Simulation summary

| Compound | Case | Functional | Remark | Result |
|---|---|---|---|---|
| the aqueous cleavage of the Si-Ge bond of Si(SiH3)2(OH)-GeH3 (a cluster model of SiGe) by OH⁻ | 3 further explicit waters, etchant at 1 mol/L, associative path | PBE0-D3(BJ)/SMD//B3LYP-D4 | this method missed its lab check; ωB97M-V's barriers for Ge and SiGe are far above those from measured etch rates | Gibbs energy barrier at 25 °C (largest rise from the reactants or any minimum reached first) 56.1 kJ/mol; log10 of the Eyring rate per bond in s⁻¹ (25 °C, 1 mol/L of etchant) 3.0 |
| the aqueous oxidation of the Si-Ge bond of SiH2(GeH3)-GeH3 (a cluster model of SiGe) by HO2⁻ | no further explicit waters, etchant at 1 mol/L, multistep oxidation | DLPNO-CCSD(T)/CBS//B3LYP-D4 plus ωB97M-V/SMD solvation | this method missed its lab check; another path, with a much lower barrier, may be taken instead; with so few waters the barrier may be far off; ωB97M-V's barriers for Ge and SiGe are far above those from measured etch rates | Gibbs energy barrier at 25 °C (largest rise from the reactants or any minimum reached first) 31.4 kJ/mol; log10 of the Eyring rate per bond in s⁻¹ (25 °C, 1 mol/L of etchant) 7.3 |
| acidic Ga–O hydrolysis (cluster: Ga(OH)2(H2O)-OGa(OH)2(H2O), model for: Ga2O3, etchant: aq. H3O⁺) | 3 further explicit waters, etchant at 1 mol/L, hydrolysis | ωB97M-V/SMD//B3LYP-D4 | this method missed its lab check; the metal has fewer neighbors than in many solids, so may react far more easily than its film; the metal may hold too few waters; ωB97M-V's barriers on metals are below measured ones; forms with a further bridge, which can be much lower, were left out | Gibbs energy barrier at 25 °C (largest rise from the reactants or any minimum reached first) 41.8 kJ/mol; log10 of the Eyring rate per bond in s⁻¹ (25 °C, 1 mol/L of etchant) 5.5 |
| the aqueous cleavage of the Si-O bond of Si(CH2CH2CF3)(OH)2-OSiH3 (a cluster model of a low-k film or a silane's monolayer) by HF with H3O⁺ | 3 further explicit waters, etchant at 1 mol/L, its parts already together, an alternative to the lowest path found, associative path | r²SCAN-D4/SMD//B3LYP-D4 | this method missed its lab check | Gibbs energy barrier at 25 °C (largest rise from the reactants or any minimum reached first) 66.7 kJ/mol |
| nucleophilic cleavage by F⁻ of the Si–N bond in the SiF3-NHSiH3 cluster model of Si3N4 in aqueous media | 2 further explicit waters, etchant at 1 mol/L, associative path | PBE0-D3(BJ)/SMD//B3LYP-D4 | this method missed its lab check; ωB97M-V's Si-N barriers are far below those from measured etch rates | Gibbs energy barrier at 25 °C (largest rise from the reactants or any minimum reached first) 44.9 kJ/mol; log10 of the Eyring rate per bond in s⁻¹ (25 °C, 1 mol/L of etchant) 4.9 |
| HCl-mediated Al–N bond scission in the AlN model cluster AlCl2(H2O)-NHAl(OH)2(H2O) in water | 3 further explicit waters, etchant at 1 mol/L, its parts already together, a path on which the metal first binds the new group | ωB97M-V/SMD//B3LYP-D4 | this method missed its lab check; a structure keeps a stray imaginary mode; the metal has fewer neighbors than in many solids, so may react far more easily than its film; the metal may hold too few waters; ωB97M-V's barriers on metals are below measured ones; forms with a further bridge, which can be much lower, were left out | Gibbs energy barrier at 25 °C (largest rise from the reactants or any minimum reached first) 82.1 kJ/mol; log10 of the Eyring rate per bond in s⁻¹ (25 °C, 1 mol/L of preassociated etchant) -1.6 |
| water-induced Si–O bond rupture in a low-κ organosilicate modeled as a Si(CH3)2F-OSiH3 cluster in aqueous solution | 3 further explicit waters, in pure water, associative path | ωB97M-V/C-PCM//B3LYP-D4 | this method missed its lab check | Gibbs energy barrier at 25 °C (largest rise from the reactants or any minimum reached first) 104.4 kJ/mol; log10 of the Eyring rate per bond in s⁻¹ (25 °C, in pure water) -5.5 |
| breaking of the Sc-O bond by HCl(aq) in scandium silicate modeled as the cluster Sc(OH)2(H2O)-OSi(OH)3 | 3 further explicit waters, etchant at 1 mol/L, its parts already together, a path on which the metal first binds the new group | r²SCAN-D4/SMD//B3LYP-D4 | this method missed its lab check; the metal has fewer neighbors than in many solids, so may react far more easily than its film; the metal may hold too few waters; ωB97M-V's barriers on metals are below measured ones; forms with a further bridge, which can be much lower, were left out | Gibbs energy barrier at 25 °C (largest rise from the reactants or any minimum reached first) 50.9 kJ/mol; log10 of the Eyring rate per bond in s⁻¹ (25 °C, 1 mol/L of preassociated etchant) 3.9 |